| Compound | System | Functional | Remark | Initial-state O 1s binding-energy shift (relative to its element's mean in the defect-free film) [eV] | Initial-state O 1s binding-energy shift (relative to the same atom without the defect) [eV] |
|---|---|---|---|---|---|
| amorphous Ga-Zn-O with Ga:Zn = 1:2 | O atom (neighbours Zn at 1.95 Å (which has 3 O), Zn at 1.96 Å (4 O), Zn at 1.98 Å (5 O), Zn at 1.99 Å (4 O); 2.65 Å from the defect) at an O vacancy (charge 0; the missing O was bonded to 1 Ga and 3 Zn; nearest metals Zn at 1.4 Å, Ga at 1.7 Å, Zn at 1.9 Å, Zn at 2.4 Å and Zn at 3.4 Å) | r2SCAN | not checked against measurements; a learned potential made the glass; with the core hole its sign may differ | -0.32 | 0.38 |
| amorphous In-Ga-Zn-O (In:Ga:Zn = 3:2:1) | O atom (of a hydroxyl; neighbours In at 2.23 Å (which has 6 O), In at 2.27 Å (6 O), In at 2.27 Å (6 O); H at 0.972 Å; 0.97 Å from the defect) at interstitial H (charge -1; as a hydroxyl; nearest metals In at 2.6 Å, In at 2.6 Å, Ga at 2.7 Å, In at 2.7 Å and Ga at 3.0 Å) | r2SCAN | not checked against measurements; a learned potential made the glass; it may ionize in a larger cell; metals trap two of the electrons, and in HSE06 such forms are almost never as stable as charge +1; without the cell's charged background, about 0.2 eV higher per unit of positive charge; with the core hole its sign may differ | 0.71 | 0.58 |